| Crystal | Symmetry | System | Functional | Remark | Result |
|---|---|---|---|---|---|
| iridium in place of aluminum at an asymmetric 52.2° Σ75 (3 -4 0)/(2 -11 10) grain boundary in IrAl with the CsCl structure | - | areal antisite concentration of 5.95 nm⁻², lowest-energy geometry obtained | PBEsol + Landauer transport | the same calculation in r2SCAN missed its lab check on pure metals' clean boundaries; may not be converged | RA product 8.14 fΩ m²; average reflection probability R 72.6 %; area-normalised Landauer conductance, G/A 0.08921 ×10¹⁵ S/m² |
| a 2-atom Au cluster on Rh(111) | - | unreacted with the surface | RPBE | the same calculation in r2SCAN+rVV10 missed its lab check | energy of the heaped or upright form less the flat-lying form 1.04 eV |
| a-Ga-Zn-O (cation ratio Ga:Zn = 5:1) | - | Ga atom (neighbours O at 1.87, 1.89, 1.92, 1.95 and 1.97 Å; nearest metal Ga at 2.82 Å; 4.1 Å from the defect) at an O vacancy (charge +1; the missing O was bonded to 3 Ga; nearest metals Ga at 2.0 Å, Ga at 2.4 Å, Ga at 2.5 Å, Ga at 3.1 Å and Zn at 3.5 Å) | r²SCAN | a learned potential made the glass; this form is never the stable one in HSE06 | local s spin magnetization inside the PAW sphere 0.002 electrons; p-orbital spin population in the atom's PAW sphere 0.000 electrons; d spin density integrated over the atom's PAW sphere 0.001 electrons |
| native oxide of tungsten, modeled as amorphous WO3 with 4.1 OH per nm² | - | tricarbonyl(2,3-dimethylbutadiene)ruthenium adsorbed, 1.46 nm² slab cell, gas phase at 10 Pa | transition-state theory on HSE06-D3(BJ)//r2SCAN+rVV10 | not checked against measurements; one patch of a glass that a learned potential made | log10(equilibrium coverage) of the molecularly adsorbed species at 250 °C, as a fraction of sites and with reactions neglected -8.4 |
| 4H-SiC | P6_3mc, hexagonal | lithium replacing silicon, at the 2a Wyckoff position with 4 C nearest neighbours, average distance 1.88 Å | HSE | a charge may not be stable | PL band width W(300 K) for electron capture by the -1 state 0.38 eV |
| wurtzite ZnO doped with La (8.33% of cation sites), charge-compensated by cation vacancies (4.17% of cation sites) | - | fully relaxed Zn42La4O48 supercell, one special quasi-random structure | DFT-LDA | not checked against measurements | electromechanical coupling coefficient k_t² 7.4 % |
| Cl atom at the coherent Ir/Ru interface with Ir(111) ∥ Ru(0001) | - | 1 solute per 0.77 nm², 1:1 surface unit cell match, twist angle 0°, Ru strain 0.5% and 0.5% | RPBE | the same calculation in r2SCAN missed its lab check; an idealized interface, with no sites tried inside the Ru; the conductor would break within itself first | Rice-Wang embrittlement energy per solute atom, signed negative for embrittlers and positive for cohesion enhancers, solute ending up on the Ir fracture surface -5.26 eV |
| α-Al2O3 | R-3c | interstitial Mn | r2SCAN with HSE06 band edges | a lower state may be missing | ZPL position for hole capture by a center of charge +1 4.80 eV; E_rel (h⁺ capture at q = +1) 1.19 eV; mean phonon energy Eph for capture of a hole by the +1 charge state 89 meV; lower bound on the HR factor for hole capture at charge +1 13.4; classical barrier height Eb for nonradiative h⁺ capture at q = +1 2.73 eV; emission bandwidth at 300 K for hole capture by a center of charge +1 0.79 eV |
| baddeleyite-type HfO2 | - | silicon replacing hafnium neighboring nitrogen replacing oxygen, charge +2, spin 1/2, on the O site with 3 Hf at a mean 2.08 Å, about C1 symmetry, nucleus: O with 1 N at 1.36 Å and 2 Hf at 2.07 to 2.18 Å, 1.36 Å from the atom with the most spin | HSE | - | smallest-magnitude principal value of the ¹⁷O hyperfine tensor 10.6 MHz; intermediate-magnitude principal value of the ¹⁷O hyperfine tensor 14.3 MHz; ¹⁷O principal hyperfine coupling constant (largest in magnitude) -82.2 MHz; core-polarisation term of the isotropic ¹⁷O HFCC 24.4 MHz |
| MoO2(C2H4)Cl/Mo(110) | - | - | rev-vdW-DF2 | - | sum of net atomic Bader charges over the adsorbate -2.71 e; work function change upon adsorption at one adsorbate per 1.12 nm² -0.55 eV; wavenumber of the stiffest harmonic adsorbate mode 3009 cm-1 |
| ordinary Zn–O bond in the vicinity of the interface of amorphous Al2O3 on amorphous InGaZn4O7 | - | 0.2 Å into the amorphous Al2O3 from interface 1, total charge 0, reaction: among the atoms of Zn-O + HF, a step that breaks Zn-O, O-H, O-Al, Al-O, Al-O, Al-O, Al-O and F-H and forms Ga-O, O-Al, O-Al, O-Al, Al-O, Al-F, Al-O, Al-O, Al-O, Al-F, Al-O and O-H | HISS | one path at one site in one model; an end point may not be fully relaxed; may include a change elsewhere in the stack; the path dips below its start; not checked against measurements | relative energy of the initial state (zero: separated neutral site and HF gas molecule) 0.44 eV |
| a-TiO2 (4.1 OH/nm²) | - | reaction O-H* + Ru(tmm)(CO)3 → O-Ru(CO)3(tmm·H)* (Ru(tmm)(CO)3 = tricarbonyl(trimethylenemethane)ruthenium) at a full inhibitor layer of pyridine (bound by pyridine + H* → C5H6N*; 1.4 per nm²), cell footprint 1.46 nm² | HSE06-D3(BJ)//r2SCAN+rVV10 | not checked against measurements; a higher saddle may lie on the way; an unconfirmed saddle; one patch of a glass that a learned potential made; the reference layer relaxed to a lower form | TS energy relative to separated reactants 0.31 eV; activation energy from the adsorbed state 1.15 eV; TS energy on the inhibited surface relative to that on the uninhibited surface, each at its best site 0.09 eV |
| neutral In atom interacting with a neutral Tl atom in vacuum | - | spin treatment: unrestricted, state: lowest found | scalar-relativistic Hartree-Fock | unlike r2SCAN's | excess of α over β electrons at an interatomic distance of 0.4 Å 0.00; excess of α over β electrons at an interatomic distance of 0.6 Å 4 |
| the reaction BHOCH(CH2N(CH3)2)(CH3)* → dmap* + BH* on Cu(111) | - | dmap: 1-dimethylamino-2-propoxide | rev-vdW-DF2 | - | r(B···O) of the scissile bond in the transition structure 2.16 Å; transition-state imaginary-mode wavenumber with immobile slab atoms, sign dropped 297 cm-1; net atomic Bader charges summed over the adsorbate in the transition state -0.47 e; zero-point vibrational energy correction to the forward reaction barrier -0.05 eV |
| wurtzite BeO with Zn on 50% of the cation sites | - | stress-free, one quasi-random Be24Zn24O48 cell, single domain | r2SCAN+rVV10 | not checked against measurements | piezoelectric modulus e33 1.15 C m⁻²; piezoelectric modulus e31 -0.45 C m⁻²; piezoelectric modulus e15 -0.30 C m⁻²; e31,f piezoelectric coefficient of a substrate-clamped film -0.90 C m⁻² |
| gaseous InBr3(py) | - | name: tribromo(pyridine)indium | ωB97X-D3(BJ) | - | In(center)–Br(ligand) distance 2.455 Å; In–N interatomic distance 2.245 Å; smallest Br–In–Br valence angle 116 °; largest angle subtended at In by two Br atoms 119 °; smallest angle subtended at indium by its bromine and nitrogen neighbours 100 °; maximum Br-In-N angle 101 ° |
| CuCl adsorbed on Al-terminated θ-CuAl2(001) precovered with 2.7 Al per nm² | - | 1.46 nm² of surface per periodic cell | rev-vdW-DF2 | the surface itself rearranges; an adsorbed state may be short-lived | d_min(Cu–Al), adsorbate Cu to surface Al 2.44 Å; d_min(Cl–Al), adsorbate Cl to surface Al 2.23 Å; adsorbate Cu–Cl bond length 2.44 Å |
| a-Ga-Zn-O (cation ratio Ga:Zn = 1:2) | - | O atom (bonded to 4 Zn; 3.08 Å from the defect) at an O vacancy holding two H (charge +2; as one H on metal and a hydroxyl; the missing O was bonded to 1 Ga and 3 Zn; nearest metals Ga at 1.9 Å, Zn at 1.9 Å, Zn at 2.1 Å, Zn at 2.8 Å and Zn at 3.3 Å) | HSE06 on r2SCAN geometries | such values missed their lab check; a learned potential made the glass | ¹⁷O C_Q 2.14 MHz |
| RuAl(110) (clean surface) | - | surface Ru atom (bonded to 6 Al and 4 Ru, and to 2 C of the adsorbate; 0.1 Å above the adsorbate-free surface's top heavy atom; one of 2 alike) beside intact adsorbed HfCp(NMe2)3, θ = 1.00 nm⁻² | RPBE ΔSCF on r2SCAN+rVV10 geometries | its lab check passed, but had no case like this; partly dissociated, with a bond stretched by over 18%; at best metastable, as a reacted form is lower | Ru 3d5/2 BE shift from the substrate signal 0.24 eV |
| gas-phase reaction SiCl3(NHiPr) → SiHCl3 + HN=CMe2 | - | - | PBE0-D3(BJ) | not checked against measurements | Δ‡H at 298 K (one step) 269.2 kJ/mol; one-step activation entropy at 298 K and 1 bar -10 J/(mol K) |
| atomic Cl adsorbate on a bare monoclinic ZrO2(-111) slab | - | θ = 0.75 nm⁻² | ωB97M-V//r2SCAN+rVV10 | not checked against measurements | adsorption energy (negative if bound) -1.48 eV; adsorption energy E_ads, with ½ E(Cl2) as the adsorbate reference -0.22 eV |
| the gas-phase dissociation SiHEt2 → SiHEt + C2H5 | - | - | B2GP-PLYP-D3(BJ)//ωB97X-D3(BJ) | not checked against measurements | BDE at 0 K 2.61 eV |
| a-In-Zn-O (cation ratio In:Zn = 1:1) | - | O atom (bonded to 2 In and 2 Zn; 2.84 Å from the defect) at an O vacancy (charge +2; the missing O was bonded to 3 In and 1 Zn; nearest metals Zn at 2.1 Å, In at 2.2 Å, In at 2.5 Å, In at 2.7 Å and Zn at 3.4 Å) | r²SCAN | not checked against measurements; a learned potential made the glass; without the cell's charged background, about 0.2 eV higher per unit of positive charge; with the core hole its sign may differ | initial-state oxygen 1s core-electron binding energy minus its mean value in the film without defects 0.27 eV; ΔEB(O 1s, initial state) with respect to the same site in the defect-free cell 0.14 eV |
| amorphous Si3N4 film surface with NH2 and NH site densities of 4.3 and 4.3 nm⁻², respectively | - | reaction [C2H3O2]* + Mo(MeCp)(CO)2(NO) → [C2H3O2]Mo(MeCp)(CO)(NO)* + CO (Mo(MeCp)(CO)2(NO) = dicarbonyl(methylcyclopentadienyl)(nitrosyl)molybdenum) at a full inhibitor layer of acetic acid (bound by AcOH + NH2* → C2H3O2* + NH3; 4.3 per nm²), less one molecule per cell,, 1.16 nm² slab cell, gas phase at 10 Pa | transition-state theory on rev-vdW-DF2//r2SCAN+rVV10 | not checked against measurements; its edge-sharing tetrahedra may be unusually reactive; one patch of a glass that a learned potential made; the slab has a lower form; with estimated vibrations | log10 of net reaction events per site per second at 150 °C, disregarding competing reactions -12.7; log10 of net reaction events per site per second at 250 °C, disregarding competing reactions -10.5; log10 of net reaction events per site per second at 350 °C, disregarding competing reactions -8.9 |
| Si–N bond cleavage by HF together with H3O⁺ in the silicon nitride cluster model SiF3-NHSi(OH)3 in aqueous solution | - | microsolvated by 3 additional H2O, c(preassociated etchant) = 1 mol/L, associative path | ωB97M-V/C-PCM//B3LYP-D4 | this method missed its lab check; ωB97M-V's Si-N barriers are far below those from measured etch rates | Gibbs energy of activation at 25 °C taken as the largest increase from the reactants or any preceding minimum 45.6 kJ/mol; base-10 logarithm of the per-bond Eyring rate in s⁻¹ at 25 °C and a pre-associated etchant concentration of 1 mol L⁻¹ 4.8 |
| reaction OCH2CF3(g) + e⁻ → CF3CHO(g) + H⁻(g) | - | parent molecule: 2,2,2-trifluoroethoxyl radical | ωB97M-V//ωB97X-D3(BJ) | not checked against measurements | minimum energy thermochemically required for the reaction at 0 K 0.29 eV |
| reaction Ti(N(CH3)2)2* + H* → Ti(N(CH3)2)* + HN(CH3)2* on Al-terminated Al3Ti(110) | - | - | RPBE//rev-vdW-DF2 | this method puts whole depositions too far uphill; the program warned about an electronic state | ΔEr (each adsorbed species calculated separately) 0.47 eV |
| formation of the RhF⁺/F⁻ ion pair in electron collisions with free RhF2 molecules | - | - | r2SCAN-D4//ωB97X-D3(BJ) | not checked against measurements | minimum energy thermochemically required for the reaction at 0 K 10.33 eV |
| low-density amorphous InGaZnO4 (4.75 g/cm³) | - | Ga atom (bonded to 4 O; 2.72 Å from the defect) at an O vacancy holding one H (charge -1; as H on metal; the missing O was bonded to 2 In and 1 Zn; nearest metals In at 2.1 Å, In at 2.1 Å, Zn at 2.2 Å, Zn at 2.7 Å and Zn at 3.6 Å) | r²SCAN | such values missed their lab check; a learned potential made the glass; metals trap two of the electrons, and in HSE06 such forms are almost never as stable as charge +1 | quadrupole interaction constant C_Q of the ⁷¹Ga nucleus 14.9 MHz; η (EFG) 0.57 |
| bare (0001) face of cobalt | - | reaction [C2H5O]* + Ru(EtCp)2 → EtCp* + [C2H5O]Ru(EtCp) (Ru(EtCp)2 = bis(ethylcyclopentadienyl)ruthenium) at a full inhibitor layer of ethanol (bound by EtOH → C2H5O* + ½ H2; 5.4 per nm²), cell footprint 1.47 nm² | r2SCAN+rVV10 | an inhibitor lifts off the surface, over an unknown barrier; an unconfirmed saddle | Bader charge on the reacting Co atom in the transition state 0.03 e; Bader charge on the reacting O atom in the transition state -1.13 e; Bader charge on the reacting Ru atom in the transition state 0.81 e |
| coherently strained Cu on Ti(0001) | - | - | RPBE | the same calculation in r2SCAN+rVV10 missed its lab check on wetting; the slab's magnetism may be an artefact | layer 1 addition energy per atom, relative to the equilibrium bulk metal (negative: wets) -0.28 eV; differential formation energy per atom of monolayer 2 (reference: unstrained bulk metal) 0.29 eV; differential formation energy per atom of monolayer 3 (reference: unstrained bulk metal) 0.24 eV; Δγ for the first monolayer, bulk-metal reference -0.59 J/m^2; cohesive energy per atom of the first monolayer on the substrate, including film–substrate bonding, vs. free atoms (positive = bound) 3.32 eV; energy per atom to bury the first monolayer beneath the top substrate layer 0.63 eV |
| single-layer NbOCl2 with the NbOI2-type structure | - | at +1% biaxial strain, in a form with the cell's two metals shifted opposite ways, on the polar form's lattice | DFT-LDA | not checked against measurements | total energy with respect to the polar structure 6.52 meV per 8-atom cell |